Crystal; Space group; Theory; Electron work function [eV]
Zr9O2N4 (01-13); P-3c1, no. 165; DFT-PBEsol; 3.0
Pd9Ba2Sb3 (110); C2/c, no. 15; DFT-PBEsol; 3.4
Ga9Ir3Ho2 (110); Cmcm, no. 63; DFT (r2SCAN); 4.6
Th3CoTe2 (101); Cmcm, no. 63; DFT (r2SCAN); 3.0